| formula | case | method | nearest-neighbour distance d$_{NN}$ of Ni (neighbour: Se), charge +2 [Å] | nearest-neighbour distance d$_{NN}$ of Ni (neighbour: Se), charge +1 [Å] | nearest-neighbour distance d$_{NN}$ of Ni (neighbour: Se), charge 0 [Å] |
|---|---|---|---|---|---|
| antimonselite (antimony triselenide) | Ni interstitial | r2SCAN+rVV10 | 2.34 | 2.32 | 2.29 |